Simulation summary

otherwise H-covered GaN(0001), reaction CH3* + H* → CH4(g) (recombinative desorption) at two neighbouring top atoms (Sc-CH3 and Ga-H), H on three top atoms in four, 1.05 nm² cell
functional: RPBE//r2SCAN+rVV10
remark: not checked against measurements
reaction energy to the separated products: 0.16 eV

low-density amorphous InGaZnO<sub>4</sub> (5.53 g/cm³), In atom (bonded to 5 O; 3.68 Å from the defect) at interstitial H (charge -1; as H on metal; nearest metals Zn at 1.8 Å, In at 1.9 Å, Zn at 2.5 Å, Ga at 2.8 Å and In at 3.1 Å)
functional: r²SCAN
remark: not checked against measurements; a learned potential made the glass; usually not the lowest form at this charge; without the cell's charged background, about 0.2 eV higher per unit of positive charge; with the core hole its sign may differ
In 1s binding energy shift without final-state effects, relative to the In average in the defect-free film: 0.04 eV
initial-state In 1s core-level binding energy shift relative to the same atom in the defect-free structure: -0.01 eV

copper (Cu) (No. 225), one boron atom captured by a single vacancy, boron with 12 Cu in its first coordination shell
functional: r2SCAN+rVV10 on rescaled r2SCAN geometries
remark: not checked against measurements
binding energy of interstitial boron to the vacancy excluding ZPE (positive for attraction): 1.26 eV
trapping energy of interstitial boron at the vacancy (positive if trapping is favourable, including r2SCAN zero-point energy): 1.35 eV

α-cristobalite SiO<sub>2</sub>(101) with 4.9 single Si-OH groups per nm², reaction O-SiMe2(NMe2)* + OH → O-SiMe2(NMeCH2)* + H2O (hydrogen abstraction by a radical; following O-H* + SiMe2(NMe2)2 → O-SiMe2(NMe2)* + HNMe2; the grafted Si is bonded to one O of the surface), 1.63 nm² surface cell
functional: ωB97M-V//r2SCAN+rVV10 with a CCSD(T) cluster correction
remark: not checked against measurements; no saddle was found
overall activation energy, largest rise from any state to a later one, with desorption included: 0.21 eV

Si0.5Ge0.5(100)-(2×1), with one Cl on each dimer atom, etch step (*Ge)(*Si)(*SiCl)GeCl + HCl(g) → (*Ge)(*SiCl)GeCl2 + *SiH (HCl breaking the Ge-Si back bond), at the Ge that starts bonded to Cl at 2.16, Si at 2.41, Si at 2.47 and Ge at 2.44 Å, whose 2.41 Å bond breaks, 1.22 nm² cell
functional: HSE06-D3(BJ)//r2SCAN+rVV10
remark: not checked against measurements; one random arrangement of the alloy; other bonds change too; the product probably lies well above its usual form
ΔE<sub>rxn</sub> from isolated reactants to product: 0.90 eV

cyclo[C(CH3)(SiH2)CHCHCHCH] adsorbed on Si-terminated PtSi(011) (axes b < a < c)
functional: optB88-vdW//rev-vdW-DF2
remark: the same calculation in rev-vdW-DF2 missed its lab check
formation energy referenced to gas-phase CH<sub>4</sub>, SiH<sub>4</sub> and H<sub>2</sub>: 4.25 eV

pristine Mo(110), reaction MoCl5 → MoCl4* + Cl* at a full inhibitor layer of 1-hexyne (bound by BuCCH → C6H9* + ½ H2; 5.9 per nm²), less one molecule per cell,, lateral cell area 1.54 nm², under 10 Pa of gas
functional: transition-state theory on r2SCAN+rVV10
remark: not checked against measurements; from a constrained structure, not a true saddle; the adsorbed precursor is ionized, so this holds only at about one per cell; the inhibitors move aside, over an unknown barrier; the rate leaves out the wait in a deeper state, so may be far too fast; the top may be a constrained point on the way into the layer; with estimated vibrations
Arrhenius parameter E<sub>a</sub> for the rate constant from the adsorbed state at 400 °C: 0.64 eV
log10(A / s⁻¹) for the reaction from the adsorbed state at 400 °C: 12.2
log10 of the surface reaction rate constant relative to the adsorbed state, k in s⁻¹, T = 400 °C: 7.4
log10 of the site-normalized forward reaction rate in s⁻¹ at 400 °C, treating the reaction as irreversible: 3.8

the gas-phase dissociation Ru(C4H6)⁻ → Ru⁻ + 1,3-C4H6, ligand: butadiene
functional: ωB97M-V//ωB97X-D3(BJ)
remark: not checked against measurements; an atom's spin-orbit lowering may be too small
E<sub>diss</sub> at 0 K: 1.61 eV

CaCl2-type platinum(IV) oxide
functional: optB88-vdW//rev-vdW-DF2
remark: not checked against measurements
Gibbs energy of formation, harmonic approximation, 200 °C, O<sub>2</sub> pressure 1 bar, from solid Pt: -0.342 eV/atom
Gibbs energy of formation, harmonic approximation, 300 °C, O<sub>2</sub> pressure 1 bar, from solid Pt: -0.275 eV/atom
Gibbs energy of formation, harmonic approximation, 400 °C, O<sub>2</sub> pressure 1 bar, from solid Pt: -0.209 eV/atom

amorphous Zn2SiO4, reaction Si-O + H2O → Si-OH + H-O of one molecule with one Si-O bond, lowest found in a search over such bonds
functional: PBE0-D3(BJ) on r2SCAN+rVV10 geometries
remark: the same calculation in r2SCAN+rVV10 missed its lab check on reaction energies; a learned potential made the glass; the search is unsure in glasses with a metal
reaction energy relative to the gas-phase molecule and the pristine glass (negative = exothermic): -1.97 eV

6-cation-layer α-Ga<sub>2</sub>O<sub>3</sub>(0001) slab (corundum, R-3c) in vacuum, indexing cell 5.0 Å × 5.0 Å × 13.4 Å, HF uptake of 1 per 22 Å² per side
functional: one-shot HSE06 on r2SCAN+rVV10 orbitals and geometries
remark: not checked against measurements; sensitive to the arrangement of H; the k-mesh can miss a band edge
mean electron affinity χ of the two faces, referenced to the bulk conduction band minimum: 5.95 eV

gas-phase dissociation ZrPhCl3⁺ → ZrCl3 + Ph⁺
functional: ωB97M-V//ωB97X-D3(BJ)
remark: not checked against measurements
E<sub>diss</sub> at 0 K: 2.58 eV

180° DW on (010) in o-HfO<sub>2</sub> (Pca21), with the tetragonal pattern reversed and the polar layers in register, which is locally Pbca, strained across the polar axis by +3% along a and 0% along b
functional: HSE06 on r2SCAN+rVV10 geometries
remark: not checked against measurements
domain wall energy density: 42.7 mJ/m²
domain-wall migration barrier for a one-step shift of the whole wall, with O staying in its cation tetrahedron: 654.0 mJ/m²

Hf(HN(CH3)2)(N(CH3)2)N adsorbed on Hf/N-terminated HfN(100)
functional: rev-vdW-DF2
remark: this method missed its lab check; the program warned about an electronic state
reaction energy to form it from solid hafnium and gaseous CH<sub>4</sub>, NH<sub>3</sub> and H<sub>2</sub>: 0.83 eV

polar Pca2_1 Hf<sub>0.5</sub>Zr<sub>0.5</sub>O<sub>2</sub>(001) slab between the Ti faces of two TiN(111) electrodes shorted together, single-domain ordered alloy with 8 cation layers, abrupt contacts to rock-salt TiN strained to the film's lattice, zero of polarization at cubic fluorite, polarized away from the top contact, where 1/6 O is added per outermost cation
functional: r2SCAN+rVV10
remark: not checked against measurements; the film became distorted at an interface; the reference film became distorted at an interface; includes any change in the interface's reconstruction
uncorrected oxygen incorporation energy at the stoichiometric interface with respect to O<sub>2</sub> at 0 K: -5.57 eV per O added

wz-AlN:Be,Hf with 12.5% Be and 12.5% Hf as percentages of all cation sites, cell and ions relaxed to zero stress, one Al<sub>36</sub>Be<sub>6</sub>Hf<sub>6</sub>N<sub>48</sub> SQS cell, single ferroelectric domain
functional: HSE
remark: the same calculation in r2SCAN+rVV10 missed its lab check
piezoelectric strain coefficient d<sub>33</sub>: 12.0 pm/V
piezoelectric strain coefficient d<sub>31</sub>: -4.7 pm/V
piezoelectric strain coefficient d<sub>15</sub>: -1.7 pm/V
d<sub>33</sub>,f of a substrate-clamped film along the c axis: 7.68 pm/V